Calculated properties

The (100) surface of Mg4PtCu [I422] (12.8 Å film) was studied in v2-sregTM, where its work function equals 3.48 eV.
Within SOGGA, a N-for-P substitution (N_{P}) (site 2 of 3) in In6P3AsSb2 [Pm, #6] (1 in 6) is found to have a substitution energy of 1.52 eV.
Within r2SCAN+D3(BJ)+SOC, TaW3N4 [Pmm2, #25] is found to have a density of states within about 0.4 eV of the Fermi level of 0.442 states/eV per atom.
The (001) surface plane of Ta2MoGe2Si4 [C2, #5] (6.6 Å film) was studied in DFT (r2SCAN), where its density of states within about 0.2 eV of the Fermi level equals 0.724 states/eV per atom.
Within rVV10, an isolated sheet of PbMn2Br6 [C2/m, #12] (1 layer) (remark: doubtful: the k-points may have missed a band edge, or a crossing of bands) is found to have a mean electron effective mass of 1.70 electron masses.
Within DFT (PBEsol), the (11-20) surface plane of CoPdNi2 [P3m1, #156] (3.9 Å film) is found to have a work function of 4.67 eV.
Within DFT (r2SCAN), the (110) surface plane of Co4PtNi4 [I4/mmm, #139] (15.9 Å film) is found to have a mean distance to the nearest neighbour of 2.437 Å, a distance between the film's outermost nuclei of 14.27 Å and a shortest distance between two atoms of 2.385 Å.
A Pb-for-Ge substitution (Pb_{Ge}) (site 3 of 4) in ordered Ge0.625Si0.375 [Amm2, #38] (1 in 20) was studied in DFT (r2SCAN), where its lattice constant a equals 3.976 Å, its lattice constant b equals 7.943 Å, its lattice constant c equals 11.22 Å, its mean distance from the doped site to its 4 nearest neighbours equals 2.608 Å and its change in volume per atom equals 2.073 %.
Within hybrid DFT (HSE06), a Ge-for-P substitution (Ge_{P}) in Zn2MnPN4 [Fmm2, #42] (1 in 4) (remark: doubtful) is found to have a calculated widest gap near the Fermi level of 1.088 eV, a net spin moment of the cell of 0.000 μB and a largest spin moment on one atom of 3.828 μB.
A Cl-for-Se substitution (Cl_{Se}) (site 3 of 4) in MgPb2Se3 [P-3m1, #164] (1 in 18) was studied in DFT (PBEsol), where its substitution energy equals -0.29 eV.
Zn substituting for Si (site 2 of 3) in La2VPt3Si4 [P-4m2] (1 in 16) was studied in SevenNet-0 (machine-learned potential), where its substitution energy equals 0.40 eV.
Within DFT (LDA), Mg3Si2 [P4/mbm] is found to have a density of states within about 0.4 eV of the Fermi level of 0.296 states/eV per atom.
Within DFT (r2SCAN), the (110) surface plane of Y4RuCu3 [P4/mmm, #123] (9.6 Å film) is found to have a surface energy of 1.25 J/m².
Within AM05, the (010) surface of AgZnGaTe3 [Cm] (8.7 Å film) is found to have an electron affinity of 3.41 eV.
A (111) film of Y2FeGa6 (about 15 Å thick (on the ordered crystal's own axes), with Zn for the outermost Ga) was studied in hybrid DFT (HSE06), where its net magnetic moment equals 0.32 μB per atom.
Hf2TiTaN [P4/mmm] was studied in vdW-DF3-opt1, where its density of states within about 0.4 eV of the Fermi level equals 0.759 states/eV per atom.
Within hybrid DFT (HSE06), a neutral Ru-on-Ti antisite in TiWRu3Co3 [P-4m2] (32-atom cell, from the pure elements) (remark: doubtful: it includes the strain energy of another functional's geometry) is found to have a formation energy of 2.06 eV.
Within hybrid DFT (HSE06), a Hf-for-Cu substitution (Hf_{Cu}) in stannite Cu2ZnSiTe4 [I-42m, #121] (1 in 10) is found to have a calculated widest gap near the Fermi level of 0.825 eV. As measured, undoped Cu2ZnSiTe4 (tetragonal, I-42m) has a band gap of 1.47 eV.
Within DFT (PBEsol), a neutral vacancy on the Ga sublattice (V_{Ga}) in BaMgZn2Ga2 [P-3m1, #164] (24-atom cell) is found to have a density of states within about 0.4 eV of the Fermi level of 0.452 states/eV per atom.
Within DFT (PBEsol), Ag2CdSiS3Te [Cm, #8] (remark: without LO-TO splitting) is found to have a highest zone-center phonon frequency of 491 cm⁻¹.
A neutral O interstitial in VTiTaO6 [P42nm] (36-atom cell, from the pure elements) was studied in r2SCAN+D3(BJ), where its formation energy equals 1.18 eV.
A Zn-for-Al substitution (Zn_{Al}) (site 2 of 2) in ordered In0.5Al0.5Sb [R3m, #160] (1 in 8) was studied in hybrid DFT (HSE06), where its substitution energy equals 0.71 eV.
Within BEEF-vdW, Si substituting for Ga (site 5 of 8) in Ga8P2As5Sb [Pm] (1 in 16) (remark: doubtful: it includes the strain energy of another functional's geometry) is found to have a substitution energy of 1.23 eV.
Within DFT (r2SCAN), the (10-10) surface plane of SrAu6Si [R-3m, #166] (9.7 Å film) is found to have a mean distance to the nearest neighbour of 2.574 Å, a distance between the film's outermost nuclei of 8.634 Å and a shortest distance between two atoms of 2.419 Å.
Within PET-MAD-S 1.6 (machine-learned potential), ordered FrLiZn0.5Hg0.5Se2 [C222, #21] is found to have a formation energy of -1.13 eV per atom.
Within GAM, Zn substituting for Co (next to 4 Co and 8 Ni) in Co3Ni8 [C2/m] (16.7% Zn) is found to have a density of states within about 0.4 eV of the Fermi level of 1.275 states/eV per atom, a spin polarisation near the Fermi level of -76.89 %, a net spin moment of the cell of 19.33 μB and a largest spin moment on one atom of 1.897 μB.
Within DFT (r2SCAN), a substitutional Rh impurity (Rh_{Ge}) in Ge [P-3m1, #164] (1 in 36) is found to have a lattice constant a of 3.998 Å, a lattice constant c of 6.567 Å and a mean distance from the doped site to its 4 nearest neighbours of 2.371 Å.
A S-for-N substitution (S_{N}) in V3PdN [R-3m, #166] (1 in 7) was studied in hybrid DFT (HSE06) (remark: doubtful: the cells may differ in a second way, such as a distortion that only some of them made, so their differences needn't come from the stated change), where its substitution energy equals 2.10 eV.
Neutral antisite Ni on the Ru sublattice (Ni_{Ru}) in RuNiCu2Al4 [Amm2, #38] (32-atom cell, from the pure elements) was studied in hybrid DFT (HSE06) (remark: doubtful: it includes the strain energy of another functional's geometry), where its formation energy equals 0.82 eV.
Within DFT (LDA), Se substituting for Br (next to 2 Ca and 1 Mn) in a sheet of Ca2MnBr6 (1 in 18) is found to have an ionization potential of 6.79 eV.
Within r2SCAN+D3(BJ)-ATM, the (101) surface plane of Mg2Rh2Zn [P4/mbm, #127] (13.2 Å film) is found to have a surface energy of 1.86 J/m².
Within DFT (r2SCAN), Hf2MoSi2 [P4/mbm, #127] is found to have a calculated band gap of 0.00 eV.